Crystal	Space group	System	Theory	Remark	Result
monoclinic IGZO (InGaZnO₄)	P2/m	Mg–F defect pair (Mg_{Zn}–Fᵢ), Ga and Zn ordered in rows, charge 0, spin 1/2, about C1 symmetry, nucleus: Zn with 5 O at 1.96 to 2.08 Å, 2.08 Å from the atom with the most spin	DD-PBE0 on HSE06 geometries	a lower, rearranged state exists; the isotropic part lacks core polarization	a_iso(⁶⁷Zn) -24.5 MHz; ⁶⁷Zn dipolar hyperfine coupling T (A∥ = a_iso + 2T) 1.32 MHz
reaction Co(Cp)* → Co* + (Cp)* on Co(0001)	-	-	optB88-vdW//rev-vdW-DF2	this method puts whole depositions too far uphill	reaction energy E_rxn, non-interacting separate adsorbates 0.24 eV
one nitrogen atom incorporated on the silicon sublattice in the outermost plane of the silicon-terminated (011) face of PtSi	-	N relaxes to an off-site position, axes chosen so that b < a < c	r2SCAN+rVV10 on rescaled rev-vdW-DF2 geometries	the same calculation in rev-vdW-DF2 missed its lab check on pure metals; reference state: a whole plane shifted sideways, so it may depend on the slab's size	seg. energy (ref. like site at depth 5.1 Å, negative favors this site) -0.46 eV
dissociation of Mo(NH)I₂* into MoI₂* and NH* on Mo/N-terminated β-Mo₂N(001)	-	-	optB88-vdW//rev-vdW-DF2	this method puts whole depositions too far uphill; the program warned about an electronic state	reaction energy E_rxn, non-interacting separate adsorbates 0.11 eV